Simulation summary

Q: What does DFT (r2SCAN) give for Sr2Zn4Ga3Si (P-4m2)?
A: The D(EF) is 0.36 per eV per atom.